Calculated properties

With RPBE on rescaled rev-vdW-DF2 geometries, we obtain for Nb substituting for one Rh atom in the outermost plane of stepped Rh(211) (remark: the same calculation in rev-vdW-DF2 missed its lab check on pure metals) a substitution energy (Nb taken from solid Nb, Rh returned to solid Rh) of -1.22 eV and a segregation energy (from the like site 4.5 Å deep, negative if this site is favored) of 0.43 eV. Calculations on Pd in place of one Si atom 2.7 Å below the Si-terminated hexagonal MoSi2(10-11) surface with rev-vdW-DF2 (remark: this method missed its lab check on pure metals) yield a substitution energy (Pd taken from solid Pd, Si returned to solid Si) of 1.00 eV and a segregation energy (from the like site 4.5 Å deep, negative if this site is favored) of -0.32 eV. Calculations on K on Ti's site in amorphous TiB2 (mean over sites) with PBEsol on r2SCAN geometries (remark: not checked against measurements; a learned potential made the glass) yield a substitution energy (against bulk K and bulk Ti) of 6.39 eV. With PBEsol on r2SCAN geometries, we obtain for Li-for-Ti substitution in amorphous Ti35Al15N50 (average over sites) (remark: not checked against measurements; a learned potential made the glass) a substitution energy (against bulk Li and bulk Ti) of 1.24 eV. Calculations on In in place of one Ru atom 4.4 Å below the Ru(10-11) surface with RPBE on rescaled rev-vdW-DF2 geometries (remark: the same calculation in rev-vdW-DF2 missed its lab check on pure metals) yield a substitution energy (In taken from gaseous InH3 minus 3/2 H2, Ru returned to solid Ru) of -0.60 eV. With r2SCAN+rVV10 on rescaled rev-vdW-DF2 geometries, we obtain for Sb substituting for one Al atom in the outermost atomic layer of Al-terminated NiAl(100) (remark: the same calculation in rev-vdW-DF2 missed its lab check on pure metals; the clean slab may be magnetic; run without spin, though it may be magnetic; metastable, as the impurity lies lower away from the site) a substitution energy (Sb taken from gaseous SbH3 minus 3/2 H2, Al returned to solid Al) of -1.51 eV. Calculations on Si-for-Ti substitution at one site 2.2 Å below the TiN(100) surface with rev-vdW-DF2 (remark: this method missed its lab check on pure metals; run without spin, though it may be magnetic) yield a substitution energy (Si taken from solid Si, Ti returned to solid Ti) of 4.01 eV. Calculations on W_Si defect 0.5 Å beneath the Si/Ti-terminated (131) surface of C54 TiSi2 (a < b < c setting) with r2SCAN+rVV10 on rescaled rev-vdW-DF2 geometries (remark: the same calculation in rev-vdW-DF2 missed its lab check on pure metals) yield a substitution energy (W taken from solid W, Si returned to solid Si) of 1.26 eV and a segregation energy (from the like site 4.6 Å deep, negative if this site is favored) of -0.84 eV. Calculations on Hf-for-Ni substitution in amorphous Ni60Nb40 (average over sites) with PBEsol on r2SCAN geometries (remark: not checked against measurements; a learned potential made the glass; only 2 sites gave a value) yield a substitution energy (against bulk Hf and bulk Ni) of 0.96 eV. With rev-vdW-DF2, we obtain for the RuAl(110) slab with one S atom substituted at the Ru site 2.1 Å below its Al/Ru-terminated surface (remark: this method missed its lab check on pure metals) a substitution energy (S taken from gaseous H2S minus H2, Ru returned to solid Ru) of 0.61 eV and a segregation energy (from the like site 4.2 Å deep, negative if this site is favored) of -0.61 eV. Calculations on the NiSi(010) slab with one Hf atom substituted at the Si site 1.6 Å below its Ni/Si-terminated surface (indices refer to a cell with b < a < c) with RPBE on rescaled rev-vdW-DF2 geometries (remark: the same calculation in rev-vdW-DF2 missed its lab check on pure metals; metastable, as a structure with a displaced host atom lies lower) yield a substitution energy (Hf taken from solid Hf, Si returned to solid Si) of 0.33 eV and a segregation energy (from the like site 5.0 Å deep, negative if this site is favored) of -0.47 eV. Calculations on a substitutional Sc atom in the top layer of Pt(111) with RPBE on rescaled rev-vdW-DF2 geometries (remark: the same calculation in rev-vdW-DF2 missed its lab check on pure metals) yield a substitution energy (Sc taken from solid Sc, Pt returned to solid Pt) of -3.66 eV and a segregation energy (from the like site 4.6 Å deep, negative if this site is favored) of 0.44 eV. With r2SCAN+rVV10 on rescaled rev-vdW-DF2 geometries, we obtain for the Si-terminated NbSi2(10-12) slab with Ir substituted at one Si site 4.1 Å below the surface (remark: the same calculation in rev-vdW-DF2 missed its lab check on pure metals) a substitution energy (Ir taken from solid Ir, Si returned to solid Si) of 1.54 eV. Calculations on Re on Ni's site in amorphous Ni60Nb40 (mean over sites) with r2SCAN meta-GGA (remark: not checked against measurements; a learned potential made the glass; only 2 sites gave a value) yield a substitution energy (against bulk Re and bulk Ni) of 0.71 eV. With PBEsol on r2SCAN geometries, we obtain for Be-for-Ru substitution in amorphous Ru70Ta30 (average over sites) (remark: not checked against measurements; a learned potential made the glass) a substitution energy (against bulk Be and bulk Ru) of -0.35 eV. Calculations on Si substituting for one Ni atom 5.2 Å beneath the (100) surface of ferromagnetic Ni with BEEF-vdW on rescaled rev-vdW-DF2 geometries (remark: the same calculation in rev-vdW-DF2 missed its lab check on pure metals) yield a substitution energy (Si taken from solid Si, Ni returned to ferromagnetic solid Ni) of -1.52 eV.